Simulation summary

formula	system	method	remark	core-level Co 2p3/2 binding energy (from the Fermi level, calibrated to one measured line) [eV]
bare Co(0001)	surface Co atom (bonded to H and 9 Co; level with the adsorbate-free surface's top heavy atom; one of 2 alike) beside reacted B2H6 (split into B2H5 (on Co) and H (on Co)), coverage 1.19 per nm²	PBEsol ΔSCF on r²SCAN+rVV10 geometries	its lab check passed, but had no case like this; its calibration, in a metal, may not carry over; other products may be lower; about the mean of a spin-split line	778.20